First-principles data

CoZr2Si2 (C2/m)
functional: DFT (r2SCAN)
magnetic moment: 0.00 μB/atom

PdNi2Co (P4/mmm)
functional: DFT (r2SCAN)
magnetic moment: 0.91 μB/atom

InY3La12 (P4/mmm)
functional: DFT (r2SCAN)
magnetic moment: 0.00 μB/atom

cesium tetraiodoferrate(III) (Ccce)
functional: r2SCAN+U+rVV10
magnetic moment: 0.00 μB/atom

Rh4Pd3BaO12 (Im-3)
functional: DFT (r2SCAN)
magnetic moment: 0.11 μB/atom

PuScF6 (Fm-3m)
functional: DFT (r2SCAN)
magnetic moment: 0.62 μB/atom

MnMg2LiO4 (I-4m2)
functional: r2SCAN+U
magnetic moment: 0.50 μB/atom

Ag2TiMg (Fm-3m)
functional: DFT (r2SCAN)
magnetic moment: 0.00 μB/atom